zinc-blende AsGa, (110)-oriented surface, 12.1 Å thick by SevenNet-l3i5+D3(BJ) (machine-learned potential) → surface energy 0.80 J/m²; vs measured: surface energy = 0.86 J/m² (zinc-blende, (110) face)
Hg₃SSeTe (space group P3m1, No. 156), (11-20) surface, film 8.9 angstroms in thickness by DFT-PBEsol → computed smallest direct gap 0.713 eV
FH$_{3}$Tl$_{4}$, ultrathin sheet by revPBE (remark: doubtful: the cell and its end members may not have kept one structure) → energy of mixing from TlF and TlH as such sheets 6.258 meV/atom
chalcopyrite AgGaS$_{2}$, (110)-oriented surface, 10.0 Å thick by DFT-r2SCAN → ionization energy 6.17 eV
Al$_{2}$GaInO$_{6}$ (space group R3, rhombohedral) by SevenNet-l3i5 (machine-learned potential) → elastic Debye temperature 649.0 K
CGeMgS (space group Pmm2, orthorhombic), Vac$_{S}^{0}$ defect, 32-atom supercell, referenced to the pure elements by DFT-PBE (remark: doubtful: it includes the strain energy of another functional's geometry) → formation energy 2.26 eV
CoIn$_{2}$Na$_{3}$O$_{6}$ (space group C2/m, monoclinic), (010)-oriented surface, 9.4 Å thick by DFT-r2SCAN → surface energy 1.51 J/m²
WC-type MoN (space group P$\bar{6}$m2, hexagonal), (11$\bar{2}$0)-oriented surface, 4.3 Å thick by DFT-PBE → surface energy 1.97 J/m²